{"formula": "Tl3Tb2SbSe6", "sg": "#12", "xc": "r2SCAN+rVV10", "hole mass (at 7° from c) [m_e]": 0.28, "hole mass (at 7° from the normal to the bc plane) [m_e]": 0.49, "hole mass (along b) [m_e]": 0.54}
{"formula": "CsYCrCl6", "sg": "C2", "xc": "r2SCAN+U+rVV10", "energy above hull [meV/atom]": 50, "density [g/cm³]": 2.72}
{"formula": "LaNi4Ga8", "sg": "#139", "xc": "r2SCAN", "plasma frequency [eV]": 4.25, "rms Fermi velocity [×10⁵ m/s]": 5.32, "resistivity times mean free path [×10⁻¹⁶ Ω m²]": 16.1, "lowest plasma frequency [eV]": 3.73, "highest plasma frequency [eV]": 4.49, "resistivity times mean free path along best axis [×10⁻¹⁶ Ω m²]": 14.9}
{"formula": "Zr2NbGa", "sg": "#123", "xc": "r2SCAN", "nearest neighbours (Zr–Ga) [Å]": 2.94, "nearest neighbours (Zr–Nb) [Å]": 2.95}
{"formula": "Fe3Te2", "sg": "#72", "xc": "r2SCAN+rVV10", "nearest neighbours (Fe–Fe) [Å]": 2.35, "nearest neighbours (Fe–Te) [Å]": 2.70}
{"formula": "KEuGe2O6", "sg": "#15", "xc": "r2SCAN", "energy above hull [meV/atom]": 0.0, "cohesive energy [eV/atom]": 5.05, "density [g/cm³]": 4.83}
{"formula": "La2Au2Al3", "sg": "#12", "xc": "r2SCAN", "electrons per atom (filled shells, Al 3p)": 2.2, "band centre from the Fermi level (filled shells, Al 3p) [eV]": -2.78}
{"formula": "Ca2NiIrN2", "sg": "#136", "xc": "r2SCAN", "reflectance (450 nm) [%]": 34, "reflectance (550 nm) [%]": 41, "reflectance (633 nm) [%]": 46, "reflectance (650 nm) [%]": 48}